non-crystalline HfO2 with 6.7 surface OH groups per square nanometer, reaction [C6H6N]* + Hf(MeCp)2Me2 → Me* + [C6H6N]Hf(MeCp)2Me (Hf(MeCp)2Me2 = dimethylbis(methylcyclopentadienyl)hafnium) at a full inhibitor layer of aniline (bound by aniline + OH* → C6H6N* + H2O; 4.2 per nm²), less one molecule per cell,, supercell area 1.19 nm², p_gas = 10 Pa | transition-state theory on r²SCAN+rVV10 (remark: not checked against measurements; from a constrained structure, not a true saddle; one patch of a glass that a learned potential made; with estimated vibrations) | Ea(from adsorbed state, 250 °C) in the Arrhenius rate law: 1.83 eV | log10(ν / s⁻¹) of the reaction out of the adsorbed state at 250 °C: 11.3 | log10[k(250 °C)/s⁻¹] for the adsorbed precursor state reacting: -6.3 | log10 kr (reverse reaction, kr in s⁻¹) at 250 °C: -2.1 | log10 of the reaction probability per surface collision at 250 °C: -17.7
Si(100)-(2×1), with one H on each dimer atom, carrying the product of Mo(CO)6 → Mo(CO)5* + CO, reaction Mo(CO)5* + H2 → Mo(CO)4(H2)* + CO, supercell area 1.18 nm², p_gas = 10 Pa | transition-state theory on HSE06-D3(BJ)//r²SCAN+rVV10 (remark: not checked against measurements; a lower path may exist; the ligand could probably leave far faster unaided) | Ea(from adsorbed state, 250 °C) in the Arrhenius rate law: 1.45 eV | log10[k(250 °C)/s⁻¹] for the adsorbed precursor state reacting: -1.7 | log10 kr (reverse reaction, kr in s⁻¹) at 250 °C: 8.3 | log10 of the reaction probability per surface collision at 250 °C: -13.8
clean (110) surface of tungsten, reaction C6H9* + H2O → hexyne + OH* at a full inhibitor layer of 3-hexyne (bound by hexyne → C6H9* + ½ H2; 3.4 per nm²), supercell area 1.48 nm², p_gas = 10 Pa | transition-state theory on rev-vdW-DF2//r²SCAN+rVV10 (remark: r2SCAN+rVV10 missed its lab check on layers' densities and losses) | Ea(from adsorbed state, 250 °C) in the Arrhenius rate law: 0.07 eV | log10[k(250 °C)/s⁻¹] for the adsorbed precursor state reacting: 11.7 | log10 kr (reverse reaction, kr in s⁻¹) at 250 °C: 5.0 | −kB d ln k_des/d(1/T) of the gaseous product at 250 °C: 3.05 eV | log10(k_des/s⁻¹) of the gaseous product at 250 °C: -9.0 | log10 of the reaction probability per surface collision at 250 °C: -17.3
hydroxylated m-ZrO2(-111) with 4.5 × 10¹⁴ bridging OH/cm², reaction O-H* + HfCl4 → O-HfCl3* + HCl at a full inhibitor layer of bis(dimethylamino)dimethylsilane (bound by SiMe2(NMe2)2 + H* → SiC4H12N* + C2H7N; 2.3 per nm²), less one molecule per cell,, supercell area 1.33 nm², p_gas = 10 Pa | transition-state theory on r²SCAN+rVV10 (remark: not checked against measurements; with estimated vibrations) | Ea(from adsorbed state, 250 °C) in the Arrhenius rate law: 1.13 eV | log10(ν / s⁻¹) of the reaction out of the adsorbed state at 250 °C: 13.1 | log10[k(250 °C)/s⁻¹] for the adsorbed precursor state reacting: 2.2 | log10 kr (reverse reaction, kr in s⁻¹) at 250 °C: 8.4 | −kB d ln k_des/d(1/T) of the gaseous product at 250 °C: 0.28 eV | log10 of the product desorption prefactor in s⁻¹ (250 °C): 15.2
amorphous SiO2 with 4.1 OH per nm², carrying the product of O-H* + Ru(dmpd)2 → O-Ru(dmpd)* + Hdmpd, reaction Ru(dmpd)* + H2 → RuH* + Hdmpd, supercell area 1.45 nm², p_gas = 10 Pa | transition-state theory on optB88-vdW//r²SCAN+rVV10 (remark: not checked against measurements; a spin crossing wasn't calculated; one patch of a glass that a learned potential made; the precursor's own reaction is doubtful; the slab has a lower form) | Ea(from adsorbed state, 250 °C) in the Arrhenius rate law: 0.40 eV | log10[k(250 °C)/s⁻¹] for the adsorbed precursor state reacting: 9.4 | log10 kr (reverse reaction, kr in s⁻¹) at 250 °C: 12.4 | log10(forward TOF / s⁻¹) at 250 °C, without the back reaction: 2.9
a-Si3N4 slab terminated by NH2 (4.3 nm⁻²) and NH (4.3 nm⁻²), reaction [C5H7O2]* + Ti(NMe2)4 → NMe2* + [C5H7O2]Ti(NMe2)3 (Ti(NMe2)4 = tetrakis(dimethylamido)titanium) at a full inhibitor layer of acetylacetone (enol) (bound by Hacac + NH2* → C5H7O2* + NH3; 3.4 per nm²), supercell area 1.16 nm², p_gas = 10 Pa | transition-state theory on optB88-vdW//r²SCAN+rVV10 (remark: not checked against measurements; from a constrained structure, not a true saddle; its edge-sharing tetrahedra may be unusually reactive; one patch of a glass that a learned potential made; the slab has a lower form; with estimated vibrations) | Ea(from adsorbed state, 250 °C) in the Arrhenius rate law: 5.39 eV | log10[k(250 °C)/s⁻¹] for the adsorbed precursor state reacting: -41.1 | log10 of the reaction probability per surface collision at 250 °C: -51.6
clean (0001) surface of ruthenium, reaction Hf(NO3)4 → HfN4O12* (with its ring open) at a full inhibitor layer of aniline (bound by aniline → C6H6N* + ½ H2; 1.9 per nm²), supercell area 1.57 nm², p_gas = 10 Pa | transition-state theory on r²SCAN+rVV10 (remark: not checked against measurements; from a constrained structure, not a true saddle; with estimated vibrations) | Ea(from adsorbed state, 250 °C) in the Arrhenius rate law: 0.05 eV | log10(ν / s⁻¹) of the reaction out of the adsorbed state at 250 °C: 13.1 | log10[k(250 °C)/s⁻¹] for the adsorbed precursor state reacting: 12.7 | log10 kr (reverse reaction, kr in s⁻¹) at 250 °C: -1.1 | log10 of the reaction probability per surface collision at 250 °C: 0.0
non-crystalline Al2O3 with 7.2 surface OH groups per square nanometer, reaction O-H* + HfCl4 → O-HfCl3* + HCl at a full inhibitor layer of bis(dimethylamino)dimethylsilane (bound by SiMe2(NMe2)2 + H* → SiC4H12N* + C2H7N; 1.8 per nm²), supercell area 1.11 nm², p_gas = 10 Pa | transition-state theory on ωB97M-V//r²SCAN+rVV10 (remark: not checked against measurements; a lower path may exist; from a constrained structure, not a true saddle; one patch of a glass that a learned potential made; the slab has a lower form; the top may be a constrained point on the way into the layer; with estimated vibrations) | Ea(from adsorbed state, 250 °C) in the Arrhenius rate law: 1.44 eV | log10[k(250 °C)/s⁻¹] for the adsorbed precursor state reacting: 0.4 | log10 of the reaction probability per surface collision at 250 °C: -2.2
clean (110) surface of molybdenum, reaction MoOCl4 → MoOCl3* + Cl* at a full inhibitor layer of butanethiol (bound by BuSH → C4H9S* + ½ H2; 5.9 per nm²), less one molecule per cell,, supercell area 1.54 nm², p_gas = 10 Pa | transition-state theory on r²SCAN+rVV10 (remark: not checked against measurements; an unconfirmed saddle; the inhibitors move aside, over an unknown barrier; with estimated vibrations) | Ea(from adsorbed state, 400 °C) in the Arrhenius rate law: 0.20 eV | log10(ν / s⁻¹) of the reaction out of the adsorbed state at 400 °C: 13.2 | log10[k(400 °C)/s⁻¹] for the adsorbed precursor state reacting: 11.7 | log10 kr (reverse reaction, kr in s⁻¹) at 400 °C: 12.3 | log10(forward TOF / s⁻¹) at 400 °C, without the back reaction: 4.1